DFT results

When a neutral vacancy on the Sc sublattice (16-fold site) in Sc3Cu7Zn2 [C2/m] (36-atom cell, from the pure elements) is calculated with PBEsol, the ΔE_f is 2.43 eV.

When weberite-type Y3TaO7 [C222_1] is calculated with r2SCAN, the shear modulus (VRH average) is 86.84 GPa, the aggregate Young's modulus Y (VRH) is 217.8 GPa, the Voigt-Reuss-Hill Poisson ratio ν_VRH is 0.254, the v_L (polycrystal) is 6.441 km s⁻¹, the polycrystalline transverse sound velocity is 3.700 km s⁻¹ and the θ_D from the mean sound velocity is 516.2 K.